Calculated properties

Crystal & Space group & Theory & net spin moment [μB per atom] \\
\hline
Li2Cr6AgO12 & P-3 & r²SCAN & 0.71 \\
tetragonal Mn₆Ga₂CN & P4/mmm & rSCAN & 1.72 \\